Calculated properties

Ga-Zn-O in the amorphous phase (Ga:Zn at. ratio 2:1), O atom (bonded to 2 Ga and 1 Zn at 1.84 to 1.95 Å), defect-free, melt-quenched sample 3
functional: HSE06 on r2SCAN geometries
remark: such values missed their lab check; a learned potential made the glass
electric quadrupole coupling constant C_Q of the O-17 nucleus: 5.28 MHz

amorphous In-Zn oxide (In:Zn = 1:1), O atom (bonded to 2 In and 1 Zn; 3.00 Å from the defect) at interstitial H (charge -1; as H on metal; nearest metals In at 1.8 Å, In at 2.7 Å, Zn at 2.9 Å, In at 2.9 Å and Zn at 3.5 Å)
functional: r²SCAN
remark: such values missed their lab check; a learned potential made the glass; the structure isn't a minimum in HSE06; usually not the lowest form at this charge
electric quadrupole coupling constant C_Q of the O-17 nucleus: -5.11 MHz
asymmetry parameter η of the electric field gradient tensor: 0.63